Calculated properties

Task: estimate the r²SCAN result for an O atom (bonded to 2 Ga and 2 Zn; to 1 Ga and 3 Zn without the defect; 2.21 Å from the defect) at an O vacancy (charge +2; the missing O was bonded to 1 In, 1 Ga and 1 Zn; nearest metals In at 1.8 Å, Zn at 2.1 Å, Ga at 2.5 Å, Zn at 2.8 Å and Zn at 3.1 Å) in amorphous InGaZnO4 of low density (5.24 g/cm³) (remark: such values missed their lab check; a learned potential made the glass; includes a lasting rearrangement of the glass).
Answer: ¹⁷O quadrupolar coupling constant C_Q 3.26 MHz and asymmetry η_Q of the quadrupole coupling tensor 0.29